SrZnAsF in P4/nmm, (100) surface, 6.1 Å film; HSE06 hybrid DFT; conduction band minimum below the vacuum level 2.64 eV
CoPt2Pd in P4/mmm, Au_Pd defect, on 1 of 8 sublattice sites; GGA-PBEsol (remark: doubtful); total magnetization of the cell 23.21 Bohr magnetons